Computed values

Within rev-vdW-DF2, the reaction NH3* → NH2* + H* on Ru(10-15) precovered with 1.2 dmbd per nm² (1.69 nm² cell, dmbd: 2,3-dimethylbutadiene) (remark: this method missed its lab check on clean surfaces' barriers; any barrier to entering the layer is left out) is found to have a transition-state level on the energy profile, with the gas-phase reactant as zero of -0.47 eV.
Within HSE06 (relaxed in HSE06) + transition-state theory with r²SCAN prefactors, an O vacancy in amorphous In-Ga-Zn oxide (In:Ga:Zn = 1:2:1) (171-atom sample no. 8) (remark: a learned potential made the glass; not checked against measurements; corrected for the glass's own relaxation) is found to have a defect diffusivity at 100 °C in charge state +2, as log10(D in cm²/s) of -20.2, a defect diffusivity at 200 °C in charge state +2, as log10(D in cm²/s) of -16.2, a defect diffusivity at 300 °C in charge state +2, as log10(D in cm²/s) of -13.6 and a defect diffusivity at 400 °C in charge state +2, as log10(D in cm²/s) of -11.8.
Within ωB97X-D3(BJ), the vapor-phase ligand metathesis of WH2Cl4 with AlH3 giving WH3Cl3 and AlH2Cl is found to have a d(W–H) of the new bond in the first product of 1.66 angstrom, a MBO of the newly formed W–H bond in product 1 of 0.89, a Hirshfeld atomic charge of tungsten in product 1 of 0.44 e, an Al-Cl bond length in the second product (bond formed by the reaction) of 2.10 angstrom, a Mayer bond order (MBO) of the newly formed Al–Cl bond in the second product of 1.18 and a Hirshfeld charge on Al in the second product of 0.52 e.
The reaction Pd(NMe3)* + 2 Cl* → Pd vacancy + PdCl2(NMe3)(g) at a top Pd atom (originally bonded to 4 Cl) on α-PdCl2, (110) surface (1.55 nm² supercell) was studied in r²SCAN+rVV10 (remark: not checked against measurements; a state may be metastable), where its energy required for desorption of the etch product equals 3.88 eV.
Within HSE06 on r²SCAN+rVV10 geometries, B1-phase GaN with Ca occupying 16.7% and Nb occupying 8.33% of cation sites (0 GPa, Ga36Ca8Nb4N48 quasirandom supercell, single configuration) (remark: the same calculation in r2SCAN+rVV10 missed its lab check) is found to have a total energy relative to the wurtzite structure of 523.5 meV per formula unit.
Within r²SCAN+rVV10, antipolar orthorhombic (Pbca) Hf0.5Zr0.5O2 with Ba on 3.12% of the cation sites and W on 3.12% of the cation sites (stress-free, one quasi-random Hf15Zr15BaWO64 cell) is found to have a volume/cation of 33.63 Å^3.
Within r²SCAN on HSE06 geometries, a bismuth substitutional paired with a gold substitutional in diamond cubic elemental silicon in Fd-3m, #227 (charge +1, spin 3/2, about C3v symmetry, nucleus: Si with 3 Si at 2.34 Å and 1 Au at 2.41 Å, 2.41 Å from the atom with the most spin, mean of 3 alike) (remark: the ground state is unsure; the isotropic part lacks core polarization) is found to have an isotropic part of the ²⁹Si hyperfine tensor of -24.9 MHz and an anisotropic ²⁹Si hyperfine constant b (A∥ = a + 2b) of -10.3 MHz.
Within PBEsol ΔSCF on r²SCAN+rVV10 geometries, a C atom (bonded to H, 2 C and Ru; one of 4 alike) of intact adsorbed tricarbonyl(1,3-cyclohexadiene)ruthenium on uncovered (0001) face of cobalt (adsorption density 1.19 nm⁻²) (remark: not checked against measurements) is found to have a core-level C 1s binding-energy shift (relative to C bonded to H, 2 C and Ru in gaseous Ru(chd)(CO)3, a mean over 4 such atoms, after adding the adsorbate-free surface's work function) of -1.41 eV.
A substitutional germanium impurity at the gallium site paired with a substitutional iron impurity at the gallium site in wurtzite gallium mononitride in P63mc, #186 (charge +1, spin 5/2, about Cs symmetry, nucleus: Ga with 4 N at 1.94 to 1.95 Å, 3.19 Å from the atom with the most spin, mean of 2 alike) was studied in r²SCAN on HSE06 geometries (remark: the isotropic part lacks core polarization; in a test radical the isotropic part was over 25% off the all-electron value), where its A_iso(⁶⁹Ga) equals 7.33 MHz and its b(⁶⁹Ga) (axial hf term, A∥ = a + 2b) equals 1.08 MHz.
Interstitial N in InAlP2 in P-4m2 was studied in r²SCAN, where its QTAIM charge of the N atom with the defect in the +1 charge state equals -1.73 e, its QTAIM charge of the N atom with the defect in the 0 charge state equals -2.26 e and its QTAIM charge of the N atom with the defect in the -1 charge state equals -2.21 e.
La on Hf's site next to Ta on Hf's site in HfO2 in Pca21 (charge +1, spin 1/2, about C1 symmetry, nucleus: La with 8 O at 2.29 to 2.91 Å, part of the defect, 2.31 Å from the atom with the most spin) was studied in DD-PBE0 on HSE06 geometries (remark: a lower, rearranged state exists; the electron may be partly the host's own; the isotropic part lacks core polarization), where its A_iso(¹³⁹La) equals 125 MHz and its anisotropic HF constant b of ¹³⁹La (defined by A∥ = a + 2b) equals 47.3 MHz.
A freestanding 3.06-nm-thick (11-20)-oriented thin film of tungsten monocarbide in P-6m2, #187 (21-layer slab) was studied in r²SCAN (remark: magnetic here, unlike the bulk, perhaps spuriously; functionals differ widely on its moments), where its DOS at EF equals 0.165 states/(eV atom).
Within r²SCAN, Ag migration by the interstitial mechanism in zinc-blende GaP in F-43m (path: the lowest for long-range travel, charge +1) (remark: a rival form or path lies close; not checked against measurements) is found to have a lowest principal value of the elastic dipole difference, saddle point minus orientation-averaged ground state (positive = expansive) of -1.7 eV, a second-largest eigenvalue of the migration dipole tensor P_sad − ⟨Pgs⟩, ground state averaged over its orientations, positive sign for dilation of 3.4 eV and a maximum eigenvalue of the elastic dipole difference P_saddle − ⟨Pgs⟩, with ⟨ ⟩ the average over orientations (positive = expansive) of 3.4 eV.
Within RPBE, a Si dangling bond (backed by three Si, a centre of the Pb family) near the interface of SiO2 on Si(001) (0.9 Å into the Si from interface 1, total charge 0, reaction: Si-F + H2O → Si-OH + HF) (remark: one path at one site in one model; the reactants have a lower arrangement; not checked against measurements) is found to have a forward energy barrier of 0.72 eV.
Within r²SCAN+rVV10, the reaction Zn(C2H5)2(g) → ZnC2H5* + C2H5* (dissociative adsorption; ZnC2H5 goes to the N atom and C2H5 to the Al atom) at two bonded surface atoms (bare Al and bare N) on AlN(11-20) (clean surface) (cell area 1.07 nm²) is found to have a zero-point energy correction to the adsorption energy before reaction of 0.01 eV.
subsurface O_i in ZrSi2(021) (Si termination) (c < a < b, 1.6 O nm⁻², lowest-energy site between 2.58 and 5.16 Å below the surface) was studied in rev-vdW-DF2, where its largest host-lattice atomic displacement u_max equals 0.62 angstrom and its deformation energy E_def of the host lattice equals 1.11 eV.